Simulation summary

Formula & Symmetry & Case & Theory & Remark & Result \\
\hline
reaction Ru(CH3C(O)CC(CH3)O)(acac)2* → Ru(acac)2* + CH3C(O)CC(CH3)O* on Ru/Si-terminated CsCl-type RuSi(110) & - & acac: acetylacetonate & RPBE//rev-vdW-DF2 & this method puts whole depositions too far uphill & reaction energy (each species adsorbed separately) -0.34 eV \\
Rh2Si & No. 62 & after r2SCAN structural relaxation, unit cell with b < a < c & DFT (PBEsol) & - & ballistic conductance per area (across the (001) plane) 0.599 ×10¹⁵ S/m²; ballistic conductance per area (across the (100) plane) 0.527 ×10¹⁵ S/m²; ballistic conductance per area (across the (010) plane) 0.494 ×10¹⁵ S/m²; ballistic conductance per area (across the (110) plane) 0.501 ×10¹⁵ S/m²; ballistic conductance per area (across the (101) plane) 0.565 ×10¹⁵ S/m²; ballistic conductance per area (across the (011) plane) 0.539 ×10¹⁵ S/m² \\
amorphous In-Ga oxide (In:Ga = 1:5) & - & Ga atom (bonded to 5 O; 3.49 Å from the defect) at interstitial H (charge +1; as a hydroxyl; nearest metals Ga at 2.3 Å, Ga at 2.6 Å, Ga at 2.6 Å, Ga at 2.7 Å and Ga at 2.9 Å) & r2SCAN meta-GGA & not checked against measurements; a learned potential made the glass; without the cell's charged background, about 0.2 eV higher per unit of positive charge; with the core hole its sign may differ & initial-state Ga 1s binding-energy shift (relative to its element's mean in the defect-free film) 0.18 eV; initial-state Ga 1s binding-energy shift (relative to the same atom without the defect) 0.22 eV \\
interstitial H atom in the vicinity of the a-Al2O3/a-InGaZnO4 interface & - & d = 0.1 Å from interface 2 into a-Al2O3, bonding: 1 O (q = +1), 1 Ga (q = -1) & HSE06 hybrid DFT & one site in one model; one charge is only metastable; the H stays a proton, with its electrons on the stack's own atoms; this method missed its lab check; includes rebonding & vertical level above valence band of amorphous InGaZnO4 (charge -1 to 0) 0.45 eV; relaxation energy after the vertical transition (charge -1 to 0) 2.33 eV; mass-weighted displacement ΔQ between the charge states (0/-1) 5.5 amu^½ Å \\
amorphous 2:3:1 indium-gallium-zinc oxide & - & O atom (bonded to 3 Ga; 3.70 Å from the defect) at an O vacancy (charge 0; the missing O was bonded to 1 In and 2 Ga; nearest metals In at 1.4 Å, Ga at 2.0 Å, Ga at 2.5 Å, Zn at 3.5 Å and Ga at 3.5 Å) & LAK on r2SCAN geometries & such values missed their lab check; a learned potential made the glass & quadrupole coupling C_Q of ¹⁷O 4.53 MHz \\
polar orthorhombic (Pca21) ZrO2 with N on 3.12% of the anion sites and F on 3.12% of the anion sites & - & Zr32O60N2F2 periodic cell, no epitaxial constraint, relaxed lattice & r2SCAN+rVV10 & not checked against measurements & calculated band gap (counting any defect levels) 4.16 eV \\
isolated neutral Cd–Re atom pair & - & lowest electronic state found, head-on collision, vs. center-of-mass energy & scalar-relativistic Hartree-Fock & not checked against measurements; lacks spin-orbit coupling, which matters here & distance of closest approach (at 1 eV) 2.659 Å; distance of closest approach (at 3 eV) 2.256 Å; distance of closest approach (at 10 eV) 1.882 Å; distance of closest approach (at 30 eV) 1.570 Å; distance of closest approach (at 100 eV) 1.237 Å \\
low-density amorphous structure of InGaZnO4 at 5.53 grams per cubic centimetre & - & O atom (bonded to 1 Ga and 2 Zn; 3.84 Å from the defect) at an O vacancy holding two H (charge +2; as one H on metal and a hydroxyl; the missing O was bonded to 2 In and 1 Zn; nearest metals In at 2.1 Å, In at 2.1 Å, Zn at 2.6 Å, Zn at 3.6 Å and Zn at 3.6 Å) & LAK on r2SCAN geometries & such values missed their lab check; a learned potential made the glass & quadrupole coupling C_Q of ¹⁷O 4.20 MHz \\